4H-silicon carbide [P6₃mc, #186], B(Si)-B(Si) associate, 4H polytype, charge -1, spin 1/2, on the hexagonal site of Si and the hexagonal site of Si, about C1 symmetry, nucleus: C with 4 Si at 1.88 to 1.89 Å, 2.96 Å from the atom with the most spin / r²SCAN on HSE06 geometries / spin-up minus spin-down electron count in the atom's Voronoi cell: 0.037 electrons